DFT results

| Formula | Symmetry | Functional | Result |
|---|---|---|---|
| KZnSb | P-6m2 | PBEsol | lowest optical phonon at the zone centre (negative if imaginary) 71.24 cm⁻¹; mean lattice thermal conductivity at 300 K 2.585 W/(m K); lattice thermal conductivity across the c axis at 300 K 3.463 W/(m K); lattice thermal conductivity along the c axis at 300 K 0.828 W/(m K); mean lattice thermal conductivity at 300 K with a single isotope of each element 2.619 W/(m K) |
| L21 TiAu2In | - | WC | density of states within about 0.2 eV of the Fermi level 0.585 states/eV per atom; mean Fermi velocity 3.969 10⁵ m/s |